Simulation summary

- monoclinic In$_3$AlSb$_4$ in Pm: r²SCAN crystallographic density D$_x$ 5.291 g/cm3, average distance from each atom to its closest neighbor 2.757 Å, cell length a 7.499 Å, b 4.557 Å, lattice parameter c 7.885 Å, lattice parameter β (conventional cell) 90.01 deg
- trigonal HfSnS$_4$ in P3m1, -2% biaxial strain in the (0001) plane: PBE+D3(BJ) computed electronic band gap 0.93 eV
- tetragonal RhPtTi$_2$ in P4/mmm: GGA-PBE mean density of states in a window of roughly ±0.2 eV centred on E$_F$ 1.180 states/eV per atom, Fermi velocity averaged over the Fermi surface 3.468 10⁵ m/s
- TaMoSe$_4$, 2D form, +3% uniaxial strain in its plane, at right angles to a shortest lattice vector, other dimensions held: rev-vdW-DF2 electron work function 5.67 eV
- KNaVF6 in F-43m: MACE-MPA-0 (machine-learned potential) Voigt–Reuss–Hill shear modulus 14.61 GPa, E$_{VRH}$ 37.04 GPa, elastic constant C$_{11}$ 51.47 GPa, elastic constant C$_{12}$ 14.21 GPa, elastic constant C$_{44}$ 12.40 GPa, ν$_{VRH}$ 0.268
- Re3Co5 in Pmm2, -1.2% biaxial strain in the (010) plane: GGA-PBEsol volume 11.8 Å^3/atom
- SnGe3O8 in Immm: GGA-PBEsol crystallographic density D$_x$ 6.345 g/cm3, average distance from each atom to its closest neighbor 1.906 Å, cell length a 5.948 Å, b 6.345 Å, lattice parameter c 6.444 Å, avg. NN distance at the Sn site (6 neighbors) 2.029 Å
- trigonal CdZn$_2$O$_3$ in P3m1: GGA-PBE (remark: doubtful: the gap is so narrow that the bands may be crossed or inverted) computed electronic band gap 0.04 eV
- La2FeCoO6 in C2/m: PET-OMat-S (machine-learned potential) Voigt–Reuss–Hill shear modulus 60.80 GPa, E$_{VRH}$ 156.1 GPa, ω$_{max}$(Γ) of the simulation cell 644.0 cm⁻¹, energy relative to the ordered P-1 structure 9.988 meV/atom, ν$_{VRH}$ 0.284, polycrystalline P-wave velocity 5.447 km/s
- 1T-TiTe$_2$: DFT-LDA mean density of states in a window of roughly ±0.2 eV centred on E$_F$ 0.484 states/eV per atom, Fermi velocity averaged over the Fermi surface 4.530 10⁵ m/s
- trigonal CrMoCN in P3m1, -1% biaxial strain in the (0001) plane: HSE net magnetic moment μ 0.28 μB per atom
- SnSi7Ge8 in Cm: MACE-MPA-0 (machine-learned potential) elastic Debye temperature θ$_D$ 352.9 K